Computed values

Crystal, Symmetry, Theory, Density of states within about 0.2 eV of the Fermi level [states/eV per atom]
WMoRu5Cu, Amm2, r2SCAN, 0.757